First-principles data

Fe$_{2}$Al intermetallic [#139] | DFT (r2SCAN) | interband ε2 (0.5 eV) 26 | interband ε2 (0.75 eV) 32 | interband ε2 (1 eV) 22 | interband ε2 (1.25 eV) 17 | interband ε2 (1.5 eV) 16 | interband ε2 (2 eV) 14
lanthanum mercury silicide (LaHgSi) [#63] | DFT (r2SCAN) | interband ε2 (0.5 eV) 28 | interband ε2 (0.75 eV) 26 | interband ε2 (1 eV) 30 | interband ε2 (1.25 eV) 32 | interband ε2 (1.5 eV) 28 | interband ε2 (2 eV) 23
Ti2CuZn [P4/mmm] | DFT (r2SCAN) | interband ε2 (3 eV) 13 | interband ε2 (5 eV) 7.1
BaPt2SbAs [P21/m] | DFT (r2SCAN) | interband ε2 (0.5 eV) 45 | interband ε2 (0.75 eV) 27 | interband ε2 (1 eV) 23 | interband ε2 (1.25 eV) 24 | interband ε2 (1.5 eV) 19 | interband ε2 (2 eV) 11
Sr3Cu4As4 [P-3m1] | DFT (r2SCAN) | interband ε2 (0.5 eV) 19 | interband ε2 (0.75 eV) 9.1 | interband ε2 (1 eV) 6.0 | interband ε2 (1.25 eV) 5.9 | interband ε2 (1.5 eV) 8.6 | interband ε2 (2 eV) 9.7
YHfZr2N4 [R3m] | DFT (r2SCAN) | interband ε2 (0.5 eV) 14 | interband ε2 (0.75 eV) 47 | interband ε2 (1 eV) 14 | interband ε2 (1.25 eV) 6.5 | interband ε2 (1.5 eV) 3.5 | interband ε2 (2 eV) 1.2
palladium indium antimonide (Pd$_{3}$InSb$_{2}$) [#11] | DFT (r2SCAN) | interband ε2 (3 eV) 13 | interband ε2 (5 eV) 7.6
LaYGa$_{3}$ intermetallic [#63] | DFT (r2SCAN) | interband ε2 (0.5 eV) 26 | interband ε2 (0.75 eV) 38 | interband ε2 (1 eV) 30 | interband ε2 (1.25 eV) 18 | interband ε2 (1.5 eV) 20 | interband ε2 (2 eV) 15
nickel palladium selenide (NiPd$_{2}$Se$_{4}$) [#12] | DFT (r2SCAN) | interband ε2 (0.5 eV) 119 | interband ε2 (0.75 eV) 81 | interband ε2 (1 eV) 51 | interband ε2 (1.25 eV) 36 | interband ε2 (1.5 eV) 24 | interband ε2 (2 eV) 14
yttrium nickel sulfide (Y$_{6}$NiS$_{5}$) [#12] | DFT (r2SCAN) | interband ε2 (3 eV) 5.0 | interband ε2 (5 eV) 5.5
CaPd$_{6}$Bi$_{2}$ intermetallic [#164] | DFT (r2SCAN) | interband ε2 (0.5 eV) 38 | interband ε2 (0.75 eV) 37 | interband ε2 (1 eV) 28 | interband ε2 (1.25 eV) 23 | interband ε2 (1.5 eV) 20 | interband ε2 (2 eV) 15
Ca$_{3}$AuZn$_{3}$ intermetallic [#12] | DFT (r2SCAN) | interband ε2 (3 eV) 5.0 | interband ε2 (5 eV) 3.8
SrMgSn$_{3}$ intermetallic [#119] | DFT (r2SCAN) | interband ε2 (0.5 eV) 19 | interband ε2 (0.75 eV) 31 | interband ε2 (1 eV) 31 | interband ε2 (1.25 eV) 29 | interband ε2 (1.5 eV) 31 | interband ε2 (2 eV) 24
Hf$_{3}$Rh$_{4}$Ag intermetallic [#166] | DFT (r2SCAN) | interband ε2 (0.5 eV) 44 | interband ε2 (0.75 eV) 29 | interband ε2 (1 eV) 23 | interband ε2 (1.25 eV) 24 | interband ε2 (1.5 eV) 19 | interband ε2 (2 eV) 13
Y5NiGa2 [Pbam] | DFT (r2SCAN) | interband ε2 (0.5 eV) 62 | interband ε2 (0.75 eV) 41 | interband ε2 (1 eV) 35 | interband ε2 (1.25 eV) 28 | interband ε2 (1.5 eV) 21 | interband ε2 (2 eV) 15
niobium vanadium antimonide (Nb$_{5}$VSb$_{2}$) [#115] | DFT (r2SCAN) | interband ε2 (3 eV) 21 | interband ε2 (5 eV) 9.2
Hf2MoIr [P4/mmm] | DFT (r2SCAN) | interband ε2 (3 eV) 17 | interband ε2 (5 eV) 14
RhCuZnGa [Pmmm] | DFT (r2SCAN) | interband ε2 (3 eV) 11 | interband ε2 (5 eV) 11
Y$_{3}$ScIr$_{4}$ intermetallic [#123] | DFT (r2SCAN) | interband ε2 (3 eV) 7.2 | interband ε2 (5 eV) 13
CaIrZnAl intermetallic [#36] | DFT (r2SCAN) | interband ε2 (3 eV) 9.2 | interband ε2 (5 eV) 4.0
strontium europium bismuth oxide (Sr$_{2}$Eu$_{2}$Bi$_{2}$O) [#139] | r2SCAN+rVV10 | interband ε2 (3 eV) 11 | interband ε2 (5 eV) 7.6
Ti$_{4}$TaCo$_{5}$ intermetallic [#123] | DFT (r2SCAN) | interband ε2 (3 eV) 27 | interband ε2 (5 eV) 10
CuAu$_{5}$In$_{2}$ intermetallic [#55] | DFT (r2SCAN) | interband ε2 (3 eV) 7.6 | interband ε2 (5 eV) 4.5
WCr$_{4}$Ga intermetallic [#216] | DFT (r2SCAN) | interband ε2 (3 eV) 22 | interband ε2 (5 eV) 18